Computed values

Q: What does WC give for a neutral Ge vacancy (site 2 of 2) in CdZnGe2O6 in R3 (40-atom cell, from the pure elements) (remark: doubtful: it includes the strain energy of another functional's geometry)?
A: The formation energy is 10.24 eV.

Q: What does PBE+D3(BJ) give for a neutral O interstitial in Ba4As3 in I-43d (28-atom cell, As-rich) (remark: doubtful: it includes the strain energy of another functional's geometry)?
A: The formation energy is -2.47 eV.

Q: What does DFT-PBE give for the (100) surface of Pd2PtCo3O6 in C2/m (4.9 Å film)?
A: The electron work function is 4.64 eV.

Q: What does r²SCAN+rVV10 give for the (10-10) surface plane of magnesium sulfide (MgS) in P6_3mc (10.5 Å film)?
A: The calculated minimum direct energy gap is 0.721 eV.

Q: What does PET-MAD-S 1.6 (machine-learned potential) give for ZrTa5Au2 intermetallic in P-4m2?
A: The Hill shear modulus is 53.61 GPa, the E_VRH is 144.3 GPa, the ω_max(Γ) of the simulation cell is 260.1 1/cm and the alloy formation enthalpy from the Pm-3n parent compounds Zr3Au and Ta3Au is 17.88 meV per atom.

Q: What does DFT-PBEsol give for YInAl2O6 in R32?
A: The average electron effective mass is 0.33 m₀.

When Al (Fm-3m) is measured, the mean surface energy is 1.1 J/m² (300 K, approximate).
Q: What does MACE-MPA-0 (machine-learned potential) give for the (10-10) surface of hcp Al in P63/mmc (14.8 Å film)?
A: The γ_surf is 0.77 J m-2.

Task: estimate the DFT-PBEsol result for the (110) surface plane of ordered Hf0.5Zr0.5N in P4/mmm (6.8 Å film) (remark: doubtful: it includes the strain energy of another functional's geometry).
Answer: γ_surf 1.70 J m-2